DFT results

formula & symmetry & case & method & remark & surface energy [J m-2] \\
\hline
tetragonal KBaHgSb & P4/nmm, #129 & (101) surface & DFT-r2SCAN & - & 0.31 \\
L12 Fe$_{3}$Ga & Pm$\bar{3}$m, #221 & (111) surface & DFT-r2SCAN & - & 1.99 \\
rhombohedral Fe$_{3}$Co$_{4}$ & R3, #146 & (10$\bar{1}$1) surface & DFT-r2SCAN & - & 2.63 \\
cubic PbF$_{3}$ & Fm$\bar{3}$m, #225 & (111) surface & r²SCAN+rVV10 & - & 0.43 \\
monoclinic Cd$_{5}$InSb$_{2}$As$_{3}$ & Cc, #9 & (011) surface & r²SCAN+rVV10 & - & 0.57 \\
rhombohedral Hf$_{3}$Ta$_{3}$Bi$_{2}$ & R32, #155 & (10$\bar{1}$0) surface & DFT-r2SCAN & - & 1.37 \\
cubic double perovskite Ba$_{2}$BiSbO$_{6}$ & - & (100) surface & DFT-r2SCAN & - & 0.90 \\
skutterudite CoAs3 & Im-3 & (110) surface, no spin & DFT-r2SCAN & - & 1.29 \\
tetragonal Cs$_{2}$ZnGe$_{4}$S$_{10}$ & I$\bar{4}$, #82 & (123) surface & DFT-r2SCAN & perhaps lowered by a distortion & 0.25 \\
hexagonal Ti$_{2}$GaB$_{2}$ & P$\bar{6}$m2, #187 & (10$\bar{1}$3) surface & DFT-r2SCAN & - & 2.63 \\
orthorhombic MnFeB & Ima2, #46 & (100) surface & DFT-r2SCAN & - & 2.59 \\
orthorhombic CsGeI$_{3}$ & P2$_{1}$2$_{1}$2$_{1}$, #19 & (110) surface & DFT-r2SCAN & - & 0.11 \\
rhombohedral LaCuO$_{3}$ & R$\bar{3}$c, #167 & (10$\bar{1}$7) surface & r²SCAN+U & may be polar & 1.38 \\
orthorhombic NaTcO(AsO$_{4}$) & Pna2$_{1}$, #33 & (110) surface & DFT-r2SCAN & may be polar & 0.61 \\
hexagonal FeGaO$_{3}$ & P6$_{3}$/mmc, #194 & (10$\bar{1}$4) surface & r²SCAN+U & - & 0.90 \\
rhombohedral Cs$_{2}$NaMo$_{3}$O$_{9}$F$_{3}$ & R3, #146 & (01$\bar{1}$2) surface & r²SCAN+rVV10 & - & 0.50 \\